Calculated properties

formula, space group, functional, DOS within ~0.4 eV of EF [states/eV per atom]
Fe2Al3Si, Fd-3m, LDA, 0.590
monoclinic La8PdSn2, "C2/m, No. 12", SG4, 1.148
orthorhombic ZrCuSi, "Pnma, No. 62", r2SCAN+SOC, 0.409
monoclinic Ir2Al8Ge, "C2/m, No. 12", HSE06, 0.204